Calculated properties

gaseous AlH2(OSiH3), name: dihydrido(siloxo)aluminium by binary-encounter-Bethe (BEB) theory on G0W0 levels//ωB97X-D3(BJ) (remark: not checked against measurements) → total ionisation cross section σ_ion for 100 eV electrons 9.03 Å², total ionisation cross section σ_ion for 200 eV electrons 6.96 Å², total ionisation cross section σ_ion for 500 eV electrons 3.99 Å², total ionisation cross section σ_ion for 1000 eV electrons 2.39 Å²
aqueous Ti–N bond cleavage by HF and H₃O⁺ in the TiF₃-NHTi(OH)₃ cluster model of an oxidized titanium nitride surface, 3 further explicit waters, etchant at 1 mol/L, its parts already together, a path on which the metal first binds the new group by LC-ωPBE-D3(BJ)/SMD//B3LYP-D4 (remark: this method missed its lab check; the change with temperature is unreliable; the metal has fewer neighbors than in many solids, so may react far more easily than its film; the metal may hold too few waters; ωB97M-V's barriers on metals are below measured ones; forms with a further bridge, which can be much lower, were left out) → log10 k (Eyring, per bond, k in s⁻¹, 80 °C, 1 M preassociated etchant) 5.4
β-Ga₂O₃ in C2/m, no. 12, Ga-site Ba (BaGa), tetrahedral Ga site, charge -1, no free-carrier scattering, averaged over directions by HSE06 (partly with r2SCAN force constants) + T-matrix and Boltzmann transport (remark: the same calculation in r2SCAN missed its lab check on dopants that give free carriers; the defect's scattering is probably a little low) → concentration of defects at which the phonon thermal conductivity at 300 K falls by 10% 8.9e+18 cm⁻³, concentration of defects at which the phonon thermal conductivity at 300 K falls by 50% 1.8e+20 cm⁻³
bixbyite In2O3 in Ia-3, Be on In's site, charge +1, spin 1, on the In site with 6 O at a mean 2.19 Å, about C1 symmetry, nucleus: O with 3 In at 2.14 to 2.27 Å, with the most spin, mean of 2 alike by DD-PBE0 on HSE06 geometries (remark: a lower, rearranged state exists) → isotropic ¹⁷O hyperfine constant A_iso -24.4 MHz, ¹⁷O anisotropic HFCC A_aniso (A∥ = A_iso + 2A_aniso) -63.3 MHz, quadrupolar coupling constant χ of oxygen-17 -12.9 MHz, local spin population from Voronoi analysis 0.854 electrons
Al on Si's site with added H near the interface of nitrided SiO2 on 4H-SiC(11-20), 2.1 Å into the 4H-SiC from interface 1 by r2SCAN (remark: one site in one model; one charge is only metastable; its depth differs with its charge; the same calculation in HSE06 missed its lab check) → ε(0/-2) − E_VBM, 4H-SiC 3.06 eV
clean Si(100)-p(2×2) with buckled dimers, O atom (in O4Ru; bonded to Ru, and to Si of the surface; O-Ru 2.01 Å, O-surface Si 1.63 Å; one of 2 alike) of reacted RuO4 (inserted into a surface Si-Si bond), coverage 0.85 per nm² by r2SCAN ΔSCF on r2SCAN+rVV10 geometries (remark: its lab check passed, but had no case like this; other products may be lower) → O 1s BE (vs. E_vac of the adsorbate-free surface, one-point calibration to experiment) 534.41 eV
clean Cu(111), Cl atom (bonded to Si, and to Cu of the surface; one of 2 alike) of intact adsorbed SiCl3, coverage 1.14 per nm² by r2SCAN ΔSCF on r2SCAN+rVV10 geometries (remark: its lab check passed, but had no case like this) → BE(Cl 2p3/2) relative to the Fermi edge with single-line experimental calibration 199.01 eV
van der Waals heterobilayer of ZnBr₂ (CdI₂ structure) on PtSe₂, antiparallel, in AbC AcB stacking, sites lettered from the bottom, anions in capitals, strained to a common lattice by rev-vdW-DF2 (remark: not checked against measurements) → Ev vs. top-surface vacuum level -5.657 eV, conduction-band minimum (CBM) measured from the upper-surface vacuum level -4.314 eV
zinc blende AlN co-doped with 25% Zn and 8.33% Mo on the cation sites, stress-free, one quasi-random Al32Zn12Mo4N48 cell by r2SCAN+rVV10 (remark: not checked against measurements; an electronic state is unsure; a structure has almost no gap, so the k-mesh may be too coarse) → energy relative to the wurtzite phase -26.0 meV per formula unit
the reaction ZrF4* + SiCl3* → ZrF3* + SiCl3F* on Si-terminated ZrSi2(021) (axes c < a < b) by RPBE//rev-vdW-DF2 (remark: this method puts whole depositions too far uphill) → reaction energy for separately adsorbed reactants and products 0.22 eV
Li-Hf co-doped h-BN-like GaN (4.17% Li, 8.33% Hf of cation sites), constrained to be planar, stress-free, one quasi-random Ga42Hf4Li2N48 cell by r2SCAN (remark: not checked against measurements) → energy relative to the wurtzite phase 374.5 meV per formula unit
WSi2 in I4/mmm, P migration by the interstitial mechanism, on the way P takes a site of Si and pushes that atom out, in the fastest direction, along [001] by PBEsol + harmonic transition-state theory on rescaled r2SCAN geometries and vibrations (remark: not checked against measurements; most of the impurity would be trapped at vacancies, so a measured diffusivity would be lower; reaching this path from the most stable site may cost more) → base-10 logarithm of the diffusivity D (m²/s) at 100 °C -20.6, base-10 logarithm of the diffusivity D (m²/s) at 400 °C -14.1, base-10 logarithm of the diffusivity D (m²/s) at 800 °C -11.1, activation energy for diffusion from the Arrhenius slope at 400 °C 1.08 eV, log10 D0 (D0 in m²/s, T = 400 °C) -6.0
the reaction HCHO* → CH2* + O* on Ru(0001) precovered with 1.3 cod per nm², 1.59 nm² cell, cod: 1,5-cyclooctadiene by RPBE//rev-vdW-DF2 (remark: the clean surface's cell may differ in width) → ETS(covered) − ETS(clean), both relative to the gas phase 0.04 eV
dried a-SiO₂ with strained, exposed Si atoms and 1.4 free OH groups per nm², C atom (bonded to H, 2 C and Ru, and to Si of the surface) of intact adsorbed (benzene)(1,3-cyclohexadiene)ruthenium, coverage 0.69 per nm² by r2SCAN ΔSCF on r2SCAN+rVV10 geometries (remark: its lab check passed, but had no case like this; one small patch, and a learned potential made the glass; the surface is metastable, as it has a lower form) → C 1s BE (vs. E_vac of the adsorbate-free surface, one-point calibration to experiment) 291.05 eV
splitting of surface-bound SiHI₂ into adsorbed SiI₂ and one hydrogen adatom on the silicon-terminated (110) face of Mo₃Si precovered with 14.8 fluorine atoms per square nanometer, 1.35 nm² cell by harmonic transition-state theory on r2SCAN+rVV10//rev-vdW-DF2 (remark: the same calculation in rev-vdW-DF2 missed its lab check on clean surfaces' barriers; the surface itself rearranges; the layer rearranges into a higher form than its reference, and a lower one may exist; the layer has a lower arrangement that the search missed; may include a further rebuilding of the surface) → log10(k1/s⁻¹), forward step, T = 200 °C 8.9, log10(k1/s⁻¹), forward step, T = 300 °C 9.6, log10(k1/s⁻¹), forward step, T = 400 °C 10.1
β-Si₃N₄(0001) terminated with 6.0 NH₂/nm² and 6.0 NH/nm², etch step (*N)2(*NH)Si(NH2) + HI(g) → (*N)2(*NH)SiI + NH3(g) (HI replacing NH2), 1.50 nm² cell by r2SCAN+rVV10 (remark: not checked against measurements; a proton is already shared or passed in the adsorbed state) → adsorption energy of the reactant in the initial state, negative when bound -1.26 eV
rutile (TiO₂), Ti-site Pt (PtTi), charge +2, spin 1, about C1 symmetry, nucleus: O with 1 Pt at 1.91 Å and 2 Ti at 2.14 to 2.16 Å, with the most spin, mean of 2 alike by PBEsol on HSE06 geometries → isotropic ¹⁷O hyperfine constant A_iso -7.93 MHz, ¹⁷O anisotropic HFCC A_aniso (A∥ = A_iso + 2A_aniso) -29.4 MHz, quadrupolar coupling constant χ of oxygen-17 5.92 MHz, local spin population from Voronoi analysis 0.382 electrons
cubic BN (F-43m) with S on 3.12% of the N sites (2.7×10²¹ cm⁻³), periodic array of neutral dopants, at the undoped r2SCAN lattice, no spin-orbit coupling by r2SCAN (remark: not checked against measurements) → avg. energy of the S d level in the CB (vs. VBM) 7.05 eV, E_min − E_VBM for the S d level in the conduction band 6.84 eV, E_max(S d level in CB) − Ev 7.21 eV, degree of filling of the S d-derived band lying in the conduction band 0.0 %, weight on the S site of the S d level in the CB 28 %
amorphous In-Ga-Zn oxide (In:Ga:Zn = 2:3:1), O atom (neighbours Ga at 1.80 Å (which has 4 O), Ga at 1.89 Å (4 O), Zn at 2.14 Å (5 O)), defect-free, quenched sample 7, 1 eV broadening, energy scale calibrated to ZnO's measured peak by LAK with a full core hole on r2SCAN geometries (remark: such values missed their lab check; a learned potential made the glass) → oxygen K-edge photoabsorption onset (defined by σ reaching 0.25 Mb) 532.14 eV, center of gravity of the O K-edge absorption from 528 to 548 eV 538.57 eV, X-ray absorption peak energy Ep (O K edge, 1st of 3 peaks) 534.4 eV, photon energy of O K-edge absorption peak 2 of 3 537.5 eV, O K-edge XAS peak energy E_peak (3rd of 3) 545.2 eV
post-reaction complex of the gas-phase protolysis Nb(N(CH₃)₂)5 + HCOOH → Nb(N(CH₃)₂)4(HCOO) + HN(CH₃)₂, singlet by r2SCAN-D4//ωB97X-D3(BJ) (remark: not checked against measurements) → enthalpy relative to the separated reactants at 298 K -132.6 kJ mol⁻¹
indium gallium oxide (amorphous, 3 In per 1 Ga), O atom (bonded to 2 In and 1 Ga; 2.56 Å from the defect) at interstitial H (charge -1; as H on metal; nearest metals In at 1.8 Å, In at 2.0 Å, Ga at 2.9 Å, In at 3.1 Å and In at 3.3 Å) by LAK on r2SCAN geometries (remark: such values missed their lab check; a learned potential made the glass; usually not the lowest form at this charge) → NQCC C_Q for ¹⁷O 4.33 MHz
P21/c Hf₀.₅Zr₀.₅O₂ with 6.25% of the cations replaced by Na, charge-balanced by O vacancies at 4.69% site concentration, stress-free, one quasi-random Hf15Zr15Na2O61 cell by PBEsol (remark: not checked against measurements) → orientationally averaged ε∞ 4.90
the reaction Ni(iPr-amd)* → Ni(CH3CH(CH2)NC(CH3)NCH(CH3)CH3)* + H* on Ni/Si-terminated NiSi(010) (axes b < a < c), iPr-amd: N,N'-diisopropylacetamidinate by optB88-vdW//rev-vdW-DF2 (remark: this method puts whole depositions too far uphill) → reaction energy for separately adsorbed reactants and products -0.56 eV
Si dangling bond back-bonded to three Si atoms near the Al₂O₃/Si(001) interface, 0.5 Å into the Si from interface 2, the lower (001) face of Si against Al2O3, total charge 0, reaction: Si-F + H2O → Si-OH + HF by r2SCAN + transition-state theory with a kT/h prefactor (remark: one path at one site in one model; not checked against measurements) → log10(k_forward [s⁻¹]), ZPE included, at 125 °C -3.5, log10(k_forward [s⁻¹]), ZPE included, at 400 °C 3.4, log10(k_reverse [s⁻¹]) at 125 °C, incl. ZPE 0.5, log10(k_reverse [s⁻¹]) at 400 °C, incl. ZPE 5.8
clean Co(0001), surface Co atom (bonded to 9 Co, and to Ti of the adsorbate; 0.1 Å below the adsorbate-free surface's top heavy atom) beside the adsorbed product of the step TiCl4 → TiCl3* + Cl*, coverage 1.19 per nm² by r2SCAN on r2SCAN+rVV10 geometries (remark: the product may have lower forms) → ground-state partial charge on Co from Bader analysis -0.46 e, Co Bader charge (core-hole state, incl. hole charge) -0.47 e, local spin magnetic moment on Co in the ground state 1.23 μB, local spin magnetic moment on Co in the core-hole state 0.20 μB
substitutionally Ta-doped Zn₂SnO₄ (P₄₁₂₂) (6.25% of Zn sites, 1.5×10²¹ cm⁻³), periodic array of neutral dopants, site beside 6 O, at the undoped r2SCAN lattice, site symmetry 1, no spin-orbit coupling by HSE06 on r2SCAN geometries (remark: not checked against measurements) → energy shift on doping of the lowest component of the split valence band maximum in the majority-spin channel -0.101 eV, spectral weight carried by the lowest level split from the top of the valence band, for majority spin 17 %, shift due to doping of the second-lowest majority-spin level arising from the splitting of the valence band maximum (VBM) -0.027 eV, spectral weight of the second-lowest majority-spin level derived from the valence-band edge 45 %
fluorinated m-HfO₂(-111) slab with 18.3 F atoms per nm² of surface, surface Hf atom (bonded to 3 O and 4 F, and to I of the adsorbate; 2.3 Å below the adsorbate-free surface's top heavy atom) beside intact adsorbed HfI4, coverage 0.76 per nm² by HSE06 ΔSCF on r2SCAN+rVV10 geometries (remark: its lab check passed, but had no case like this; the surface is metastable, as it has a lower form; its calibration, in a metal, may not carry over; at best metastable, as a reacted form is lower; a bond of the surface opens; less sure, as electrons probably drifted into a level that the hole pulls down; less sure for a transition metal in a compound) → Hf 4f7/2 BE (vs. E_vac of the adsorbate-free surface, one-point calibration to experiment) 24.66 eV
polar orthorhombic (Pca21) HfO2 with Eu on 6.25% of the cation sites and compensating vacancies on 1.56% of the O sites, stress-free, one quasi-random Hf30Eu2O63 cell, uniform polarization reversal through the tetragonal structure by r2SCAN+rVV10 (remark: this method missed its lab check; the tetragonal structure is distorted; real films switch at far lower fields) → intrinsic switching field from the maximum slope of the energy path, forward 16.1 MV/cm, intrinsic coercive field for backward switching, from the steepest slope of the energy path 11.6 MV/cm
gas-phase dissociative ionization e⁻ + Ti(NHMe)(NMe2)3 → Ti(NMe2)3 + NHMe⁺ (rearranged) + 2 e⁻ by r2SCAN-D4//ωB97X-D3(BJ) (remark: not checked against measurements) → thermochemical onset at 0 K 9.73 eV
BSG oxide with a 4:15 B-to-Si atomic ratio (simulation cell Si₃₀B₈O₇₂), reaction B-O + HCl → B-Cl + H-O of one molecule with one B-O bond, at one 1.36 Å bond picked as typical, with the attacked B bonded to 3 O, and the leaving O to 1 B and 1 Si at an angle of 149° to the bond by r2SCAN on r2SCAN+rVV10 geometries (remark: not checked against measurements; the glass is a bond-switching model) → E(pre-reaction complex) − E(empty glass) − E(free molecule) -0.02 eV
ScF₃ (100) facet at its site of sixfold coordination, reaction Sc* + F* + CH3OH(g) → Sc(OCH3)* + HF(g) at a top Sc atom (originally bonded to 6 F), 1.62 nm² cell by HSE06-D3(BJ)//r2SCAN+rVV10 (remark: not checked against measurements) → ligand-uptake reaction energy 0.40 eV
added Co atom in a-GeS₂, mean over cells' lowest sites by HSE06 on r2SCAN geometries (remark: not checked against measurements; a learned potential made the glass; the guest binds to a flaw of the glass in some cells) → (0/-) thermodynamic transition level above the valence band edge 1.66 eV